| Formula | Case | Theory | Remark | Log10 of the uptake rate on W(110) over that on Si3N4 (250 °C) | Log10 of the uptake rate on W(110) over that on Si3N4 (400 °C) |
|---|---|---|---|---|---|
| bare W(110) versus amorphous Si3N4 with 4.3 NH2 and 4.3 NH per nm² | initial uptake of MoCl5 after the inhibitor p-toluidine (100 Pa; a full layer wherever it stays), precursor at 10 Pa | transition-state theory on rev-vdW-DF2//r2SCAN+rVV10 (no better than guessing on published processes) | this method missed its lab check on sticking probabilities; first steps on ideal surfaces, not a film's selectivity; one patch of a glass that a learned potential made; the slab has a lower form; this approach missed its lab check on selectivity; uptake on Si3N4 may be too high; uptake on W(110) may be too high | 0.0 | 0.5 |